DFT results

[r²SCAN] BaCu2SnS4 in I222, at 2 GPa: calculated direct band gap = 1.036 eV [experimental value: BaCu2SnS4 (trigonal, P31) at ambient pressure: band gap = 1.96 eV]